Simulation summary

Task: estimate the DD-RSH-CAM result for H on O's site in rhombohedral BaTiO3 in R3m (remark: this charge state isn't settled).
Answer: nearest-neighbour H–Ti distance, charge state +1 2.12 Å, magnitude of the H displacement from its lattice site for defect charge +1 0.02 Å, nearest-neighbour H–Ti distance, charge state 0 2.06 Å and magnitude of the H displacement from its lattice site for defect charge 0 0.06 Å